First-principles data

Within PBEsol, Cd₃HgZn₂Te₆ in P3m1 (6 GPa) is found to have a directionally averaged hole effective mass (harmonic mean) of 0.152 m_0.

Within r2SCAN, matlockite-type BaFCl (remark: doubtful) is found to have a directionally averaged hole effective mass (harmonic mean) of 1.605 m_0.

Within PBE, PbFCl in P6₃/mmc (uniaxial strain ∥ [0001]: +0.5%) is found to have a directionally averaged hole effective mass (harmonic mean) of 1.071 m_0, an E_strained − E_unstrained of 0.038 meV per atom and a σ_uniaxial (tensile > 0) of 0.177 GPa.

Within BLYP, monoclinic ZrO2 in P21/c (+3% biaxial strain in the (001) plane, other dimensions held) (remark: doubtful) is found to have a directionally averaged hole effective mass (harmonic mean) of 2.485 m_0.

Within LDA, trigonal Se in P3121 (remark: doubtful: it relaxed to a cell whose proportions differ from the given one's by over 8%) is found to have a directionally averaged hole effective mass (harmonic mean) of 0.129 m_0. Measurements on Se (P3121) find a hole mass of 1.4 m_e (trigonal, density-of-states).

Within r²SCAN+rVV10, ordered WSe₀.₅Te₁.₅ in P-3m1 (P-3m1-ordered, unlike-pair fraction 20%) is found to have a directionally averaged hole effective mass (harmonic mean) of 0.637 m_0 and a relative energy vs. the P3m1 ordering with 20% heteroatomic pairs of 1.131 meV per atom.

Within LDA, ordered W₀.₅Mo₀.₅O₂ in P-6m2 is found to have a directionally averaged hole effective mass (harmonic mean) of 0.478 m_0.

Within WC, LuGa₂AlO₆ in R3 is found to have a directionally averaged hole effective mass (harmonic mean) of 2.009 m_0.

Zn₂In₂O₅ in P6₃/mmc was studied in PBEsol, where its directionally averaged hole effective mass (harmonic mean) equals 2.374 m_0.

Within GLLB-SC, ordered Ga₀.₇₅Al₀.₂₅P₀.₇₅As₀.₂₅ in Cm (biaxially strained by -1.5% in the (010) plane) is found to have a directionally averaged hole effective mass (harmonic mean) of 0.245 m_0.

ordered Sn₀.₂₅Ge₀.₇₅S₀.₅Se₀.₅ in Pm was studied in rVV10, where its directionally averaged hole effective mass (harmonic mean) equals 0.562 m_0.

Within GLLB-SC, Al3SbAs2 in P3m1 (-4.5% biaxial strain in the (0001) plane, other dimensions held) is found to have a directionally averaged hole effective mass (harmonic mean) of 0.274 m_0.